Computed values

When a (201̄)-oriented surface of Pd₄AuB (space group C2/c, monoclinic) is calculated with RPBE (remark: on (20−1), next to Pd), the dissociative adsorption barrier of gas-phase H₂S (RPBE) is 0.06 eV, the DFT-RPBE H₂S dissociation barrier relative to the adsorbed molecule is 0.32 eV and the ETS for H₂S dissociation in RPBE is 0.058 eV.
We ran DFT (r2SCAN) on CaAgP (space group P6₃/mmc, hexagonal) and found that its crystallographic density Dx is 4.75 g/cm³, its energy above the convex hull of competing phases is 24 meV/atom and its cohesive energy Ec is 3.63 eV per atom.
We ran DFT (r2SCAN) on Li₅Nb₇S₁₄ (space group C2/c, monoclinic) and found that its calculated E_gap is 0.00 eV.
When Y₇GaNb₈O₃₂ (space group P1, triclinic) is calculated with r2SCANh, the formation energy per atom is -3.34 eV per atom.
We ran DFT (r2SCAN) on MnCo4 (space group I4/m) and found that its crystallographic density Dx is 8.43 g/cm³, its energy above the convex hull of competing phases is 106 meV/atom, its cohesive energy Ec is 4.41 eV per atom and its D(EF) is 0.67 per eV per atom.
When a (010)-oriented surface of MgZn₂Te₃ (space group Cc, monoclinic) is calculated with r2SCAN+rVV10, the surface energy is 0.44 J/m2.
When Cd32S32F (space group P-43m) (no spin) is calculated with DFT (r2SCAN), the crystallographic density Dx is 5.88 g/cm³, the cohesive energy Ec is 2.72 eV per atom and the D(EF) is 0.275 per eV per atom.
When Y₄TiN₅ (space group I4/mmm, tetragonal) is calculated with DFT (r2SCAN), the net magnetization is 0.00 μB per atom.
When Sc₃Te₂Se (space group C2/m, monoclinic) is calculated with DFT (r2SCAN), the volume is 23.8 Å³/atom.
When the (100) surface of NiGeTeO6 (space group P42nm) is calculated with r2SCAN+U, the surface energy is 1.30 J/m2.
When a (103)-oriented surface of Fe₈N (space group I4/mmm, tetragonal) is calculated with DFT (r2SCAN), the surface energy is 2.35 J/m2.
We ran DFT (r2SCAN) on a (101̄4)-oriented surface of rhombohedral lanthanum aluminium oxide and found that its surface energy is 1.50 J/m2.
When CaV₄O₈ (space group C2/m, monoclinic) (element: O, face: (0 0 1)) is calculated with r2SCAN+U, the surface V_O formation energy is 4.30 eV.
We ran hybrid DFT (HSE06) on Y₂Si₃O₃N₄ melilite and found that its calculated min. direct gap is 4.80 eV.
When the (0001) surface of Y4TiN4 (space group R-3m) is calculated with DFT (r2SCAN), the surface energy is 1.31 J/m2.
When Sr₃PbI₈ (space group P6₃mc, hexagonal) is calculated with DFT (r2SCAN), the calculated E_gap is 3.76 eV.